Calculated properties

rev-vdW-DF2 gives HCO adsorbed on Ru(0001) precovered with 1.9 (EtCp) per nm² (1.59 nm² cell) (remark: an adsorbed state may be short-lived) an adsorbate net charge from Bader charge analysis of -0.52 e, an adsorption-induced work function change of -0.02 eV and a highest harmonic vibrational frequency of the adsorbate of 2765 cm-1.
rev-vdW-DF2 gives CH3C(O)2CHC(CH3)O* on Mo(111) an adsorbate net charge from Bader charge analysis of -1.95 e, an adsorption-induced work function change at a coverage of one adsorbate per 1.2 nm² of -0.39 eV and a highest harmonic vibrational frequency of the adsorbate of 3033 cm-1.
r2SCAN+rVV10 predicts that Si(OEt)4 adsorbed on α-cristobalite SiO2(101) with 4.9 single silanols per nm² (coverage 0.61 per nm², intact) has a Q_Bader(adsorbate), net of 0.07 e and a vacuum level shift ΔE_vac due to adsorption of -0.91 eV.
rev-vdW-DF2 gives BH* on Rh(111) an adsorbate net charge from Bader charge analysis of 0.23 e, an adsorption-induced work function change at a coverage of one adsorbate per 1.01 nm² of 0.04 eV and a highest harmonic vibrational frequency of the adsorbate of 2502 cm-1.
rev-vdW-DF2 predicts that Ir(hfac) adsorbed on Ir(211) (hfac: hexafluoroacetylacetonate) has an adsorbate net charge from Bader charge analysis of -0.66 e, an adsorption-induced work function change at a coverage of one adsorbate per 1.82 nm² of 0.21 eV and a highest harmonic vibrational frequency of the adsorbate of 3052 cm-1.